compound  space group  case  method  remark  result
alpha-quartz silicon dioxide  -  complex of Cu in an interstitial position and N replacing O (Cu_i–N_O), charge -1, spin 1/2, about C1 symmetry, nucleus: O with 2 Si at 1.60 to 1.74 Å and 1 Cu at 2.36 Å, 2.36 Å from the atom with the most spin  r2SCAN on HSE06 geometries  this charge is never the stable one  quadrupole coupling eQVzz/h of ¹⁷O -4.15 MHz; net spin on the atom (in its Voronoi cell) 0.172 electrons
monoclinic hafnium dioxide  P21/c, #14  Ti replacing Hf (Ti_Hf), charge -2, spin 1, about C1 symmetry, nucleus: O with 3 Hf at 2.10 to 2.18 Å and 1 Ti at 2.25 Å, 2.25 Å from the atom with the most spin  r2SCAN on HSE06 geometries  the sign means little, as η is near 1  quadrupole coupling eQVzz/h of ¹⁷O -0.55 MHz